crystal  space group  method  bulk modulus [GPa]
Mg4IrCu  I422  PET-OMat-S (machine-learned potential)  66
ZrSi2O6  P-31m, #162  DFT-LDA  272
Au-Mg-In compound Au4Mg3In5  P-43m, #215  PET-OMat-S (machine-learned potential)  62
Zr-Cu-Zn compound ZrCuZn2  F-43m, #216  PET-OMAD-S (machine-learned potential)  116
LiReCl6  C2/m  rVV10  19
AgInSe2O8  C2/m, #12  DFT (PBEsol)  37
Cs4CuAu2Ag  Pmm2  MACE-MPA-0 (machine-learned potential)  12
scandium copper rhodium silicide ScCuRhSi2  I-4m2, #119  DFT (PBEsol)  153
CaLaAsS  R3m  DFT (PBEsol)  60
ordered SrZn0.5Cd1.5AlSi  C2, #5  PET-OMat-S (machine-learned potential)  49
Co-Pd-Sn compound CoPdSn2  P-3m1, #164  DFT (PBEsol)  131
HgZn4SSe4  R3m  DFT (PBEsol)  63